According to DFT (r2SCAN), an O atom (bonded to 2 In and 1 Ga; 3.61 Å from the defect) at an O vacancy (charge 0; the missing O was bonded to 3 In; nearest metals In at 1.7 Å, In at 1.8 Å, In at 2.1 Å, Zn at 3.1 Å and In at 3.2 Å) in amorphous InGaZnO4 (remark: such values missed their lab check; a learned potential made the glass) has a ¹⁷O QCC (C_Q) of 2.67 MHz and an EFG tensor asymmetry of 0.76.